Calculated properties

Calculations on Zn2SiGeN4 (space group #7) with HSE06 hybrid DFT (remark: doubtful: it includes the strain energy of another functional's geometry) yield an energy of mixing from ZnGeN2 and ZnSiN2 in the Pna21 structure of 1.924 meV/atom.

With DFT-LDA, we obtain for Zn4Si3GeN8 (space group #1) an energy of mixing from ZnGeN2 and ZnSiN2 in the Pna21 structure of 3.557 meV/atom.